GaF₂ (gallium fluoride) (#15)
functional: r2SCAN
average electron effective mass: 0.58 m0

NaCrGeS3 (P21/m)
functional: r2SCAN+rVV10
average electron effective mass: 2.00 m0

ZnIn₂Se₂S₂ (#1)
functional: r2SCAN+rVV10
average electron effective mass: 0.19 m0

La4Ti3O8S4 (C2)
functional: r2SCAN
average electron effective mass: 2.30 m0

TlBa₂ReN₄ (thallium barium rhenium nitride) (#11)
functional: r2SCAN
average electron effective mass: 0.70 m0

BaSr₃Np₂N₆ (barium strontium neptunium nitride) (#12)
functional: r2SCAN
average electron effective mass: 0.72 m0

Ra₂LaWO₆ (radium lanthanum tungsten oxide) (#166)
functional: r2SCAN+U
average electron effective mass: 1.50 m0

TlSmMo₂O₈ (thallium samarium molybdenum oxide) (#126)
functional: r2SCAN
average electron effective mass: 1.50 m0

Rb₂TlCaCl₅ (rubidium thallium calcium chloride) (#123)
functional: r2SCAN+rVV10
average electron effective mass: 0.70 m0

Ra₂BrCl₃ (#115)
functional: r2SCAN+rVV10
average electron effective mass: 0.37 m0

Gd2Mn2O7 (Fd-3m)
functional: r2SCAN+U
average electron effective mass: 0.88 m0

Ba₃CaSi₂ (barium calcium silicide) (#72)
functional: r2SCAN
average electron effective mass: 0.20 m0

Ag₄(SO₄)Te (#198)
functional: r2SCAN
average electron effective mass: 0.36 m0

C₂₂H₁₉NOSe (#1)
functional: r2SCAN+rVV10
average electron effective mass: 11.00 m0

C22H12N2 (P21/c)
functional: r2SCAN+rVV10
average electron effective mass: 3.10 m0

Na₂Mn₂Cl₇ (sodium manganese chloride) (#12)
functional: r2SCAN+U+rVV10
average electron effective mass: 4.90 m0